Simulation summary

| formula | symmetry | functional | volume [Å³/atom] |
|---|---|---|---|
| CaLa$_2$RhS$_2$O$_4$ | P$\bar{1}$ | DFT (PBEsol) | 16.5 |